Within LDA, S substituting for P in Ga4NP2As (space group P-4m2) (1 in 8) (remark: doubtful: it includes the strain energy of another functional's geometry) is found to have a substitution energy of -0.2 eV.